Calculated properties

crystal & space group & case & functional & remark & result \\
\hline
Co$_2$AlGe$_2$ & #164 & (0001) surface plane, d$_{slab}$ = 14.1 Å & LDA & - & electronic DOS in a window of about ±0.2 eV centered on the Fermi energy 0.408 states/eV per atom \\
K$_2$VFCl$_4$ & #123 & v$_{V}$[0], supercell size: 32 atoms, reference: pure elements & SOGGA & doubtful: it includes the strain energy of another functional's geometry & formation energy 4.8 eV \\
Ti$_2$RuAu & #123 & - & PET-OMat-S (machine-learned potential) & - & lowest optical-branch frequency at the BZ center (negative for an imaginary mode) 80.82 1/cm \\
Ba2RuIrGa6 & Fm-3m & Sn substituting for Ga, 1 in 24 & HSE & doubtful: this method may have relaxed the cell to another structure than the given one & substitutional energy 0.0 eV \\
K$_4$Pd$_2$TeSe$_3$ & #8 & - & r²SCAN & - & K$_0$ 29 GPa \\
PtAu$_3$Pd$_2$Cu$_6$ & #107 & - & PET-OMat-S (machine-learned potential) & - & volume 14 A^3/atom \\
PdZnF$_6$ & #148 & (11-20) surface plane, d$_{slab}$ = 5.0 Å & WC & - & IP 8.4 eV \\
dilithium oxide & - & (311)-oriented slab, ~14 Å thick & rVV10 & - & calculated band-gap energy 2.5 eV \\